Calculated properties

- thermal (plasma-free) ALD of Mo on Mo(321), MoCl5 + CH3OH chemistry, doses: 10 Pa for 2 s then 100 Pa for 10 s, with 5 s purges: a mean-field microkinetic model on r2SCAN+rVV10//rev-vdW-DF2 (worse than guessing on published processes) (remark: this model missed its lab check; every site acts as a step edge in the model; no growth of Mo, with solid MoCl2 favoured; that may be false, as this functional puts deposition too far uphill) net growth per cycle (GPC) of Mo at 100 °C 0.00 atoms/nm², net growth per cycle (GPC) of Mo at 200 °C 0.00 atoms/nm², net growth per cycle (GPC) of Mo at 300 °C 0.00 atoms/nm², net growth per cycle (GPC) of Mo at 400 °C 0.00 atoms/nm²